Computed values

Calculations on Ta(CH3O)5(NH2)(ads) → Ta(CH3O)5(ads) + NH2(ads) on ε-TaN(10-11) (N termination) with rev-vdW-DF2 yield a Ta-N distance in the transition state (breaking bond) of 2.78 Å, a magnitude of the transition state's imaginary frequency (rigid slab) of 87 cm-1, a net Bader charge on the adsorbate in the transition state of -1.09 e and a zero-point correction to the forward barrier of -0.04 eV.